[HSE06] monoclinic HfO2 (P21/c), C on Hf's site, charge -4, C relaxed off the site, like an interstitial beside a vacancy: C–O distance (5th nearest O among the neighbors of C and of its original site) = 3.49 Å, radial force constant for the 5th shortest C–O contact (counting O atoms neighbouring C or its unrelaxed site) = -0.5 eV/Å², C–O distance (6th nearest O among the neighbors of C and of its original site) = 4.17 Å, radial force constant for the 6th shortest C–O contact (counting O atoms neighbouring C or its unrelaxed site) = 0.0 eV/Å², C–O distance (7th nearest O among the neighbors of C and of its original site) = 4.48 Å, radial force constant for the 7th shortest C–O contact (counting O atoms neighbouring C or its unrelaxed site) = -0.1 eV/Å²
[PBEsol] MgO, C substituting for O (CO), q = +4, C displaced from the lattice site on relaxation, similar to a vacancy–interstitial complex: d(C–O) for the 3 closest O neighboring C or its starting site = 1.46 Å, longitudinal force constant between C and each of the 3 nearest O atoms neighboring it or its starting site = 10.3 eV/Å², d(C–Mg) for the 3 closest Mg neighboring C or its starting site = 2.13 Å, longitudinal force constant between C and each of the 3 nearest Mg atoms neighboring it or its starting site = 7.6 eV/Å², C–Mg distance (4th nearest Mg among the neighbors of C and of its original site) = 2.21 Å, radial force constant for the 4th shortest C–Mg contact (counting Mg atoms neighbouring C or its unrelaxed site) = 6.2 eV/Å²
[r²SCAN] monoclinic ZrO2 (P21/c), C on Zr's site, neutral, C relaxed off the site, like an interstitial beside a vacancy: C–O distance (7th nearest O among the neighbors of C and of its original site) = 3.33 Å, radial force constant for the 7th shortest C–O contact (counting O atoms neighbouring C or its unrelaxed site) = -0.6 eV/Å², C–O distance (8th nearest O among the neighbors of C and of its original site) = 3.36 Å, radial force constant for the 8th shortest C–O contact (counting O atoms neighbouring C or its unrelaxed site) = -0.6 eV/Å²
[r²SCAN] rutile SnO2 (P42/mnm), C on O's site, charge +4, C relaxed off the site, like an interstitial beside a vacancy: interatomic distance between C and the closest of the oxygen atoms neighboring it or its unrelaxed position = 1.29 Å, stretching constant k(C–O) for the nearest O among atoms neighboring C or its starting site = 32.3 eV/Å², length of each of the 2nd through 3rd shortest C–O contacts, counting neighbors of C and of its unrelaxed position = 1.30 Å, longitudinal force constant between C and each of the 2nd to 3rd nearest O atoms neighboring it or its starting site = 29.7 eV/Å², C–O distance (4th nearest O among the neighbors of C and of its original site) = 2.56 Å, radial force constant for the 4th shortest C–O contact (counting O atoms neighbouring C or its unrelaxed site) = -1.1 eV/Å²